Computed values

Q: What does CCSD(T)//ωB97X-D3(BJ) give for the gas-phase dissociative ionization e⁻ + GaH3(NHMe2) → GaH3 + HNMe2⁺ + 2 e⁻ (remark: not checked against measurements)?
A: The thermodynamic threshold (T = 0 K) is 9.40 eV.

Q: What does r2SCAN-D4//ωB97X-D3(BJ) give for the gas-phase dissociative ionization e⁻ + Ru(allyl)Br → RuBr + allyl⁺ + 2 e⁻ (remark: not checked against measurements)?
A: The thermodynamic threshold (T = 0 K) is 11.50 eV.

Task: estimate the CCSD(T)//ωB97X-D3(BJ) result for the electron-attachment-induced fragmentation of vapor-phase MnS2 into MnS⁻ and neutral S (remark: not checked against measurements; a ground state's spin is unsure).
Answer: thermodynamic threshold (T = 0 K) 0.92 eV

Q: What does r2SCAN-D4//ωB97X-D3(BJ) give for the gas-phase dissociative ionization e⁻ + nPrSH → CH2CH2SH + CH3⁺ + 2 e⁻ (parent molecule: 1-propanethiol) (remark: not checked against measurements)?
A: The thermodynamic threshold (T = 0 K) is 13.51 eV.

Q: What does B2GP-PLYP-D3(BJ)//ωB97X-D3(BJ) give for electron-attachment-induced OH loss from gas-phase ZrO(OH)2 giving ZrO(OH)⁻ (remark: not checked against measurements)?
A: The thermodynamic threshold (T = 0 K) is 4.03 eV.

Q: What does ωB97M-V//ωB97X-D3(BJ) give for the gas-phase dissociative electron attachment e⁻ + SiMeCl2 → SiCl2 + CH3⁻ (remark: not checked against measurements)?
A: The thermodynamic threshold (T = 0 K) is 1.85 eV.

Task: estimate the B2GP-PLYP-D3(BJ)//ωB97X-D3(BJ) result for the gas-phase dissociative electron attachment e⁻ + ZnMeF → ZnMe⁻ + F (remark: not checked against measurements).
Answer: thermodynamic threshold (T = 0 K) 4.73 eV

Task: estimate the ωB97M-V//ωB97X-D3(BJ) result for ion-pair production in the gas phase (e + CHF2CHF2 → CHF2CHF⁺ + F⁻ + e) (parent molecule: 1,1,2,2-tetrafluoroethane) (remark: not checked against measurements).
Answer: thermodynamic threshold (T = 0 K) 10.93 eV

Q: What does B2GP-PLYP-D3(BJ)//ωB97X-D3(BJ) give for the gas-phase dissociative electron attachment e⁻ + WF2 → WF⁻ + F (remark: not checked against measurements; a ground state's spin is unsure)?
A: The thermodynamic threshold (T = 0 K) is 5.30 eV.

Q: What does PBE0-D3(BJ)//ωB97X-D3(BJ) give for ion-pair production in the gas phase (e + GaH2(AsH3) → GaH(AsH3)⁺ + H⁻ + e) (remark: not checked against measurements)?
A: The thermodynamic threshold (T = 0 K) is 8.57 eV.

Q: What does PBE0-D3(BJ)//ωB97X-D3(BJ) give for the gas-phase dissociative ionization e⁻ + Ti(NMe2)(OH) → Ti(NMe2)⁺ + OH + 2 e⁻ (remark: not checked against measurements)?
A: The thermodynamic threshold (T = 0 K) is 10.99 eV.

Task: estimate the PBE0-D3(BJ)//ωB97X-D3(BJ) result for the gas-phase DEA process e⁻ + Sn(O2CH) → Sn + O2CH⁻ (remark: not checked against measurements; an atom's spin-orbit lowering may be too small).
Answer: thermodynamic threshold (T = 0 K) 0.65 eV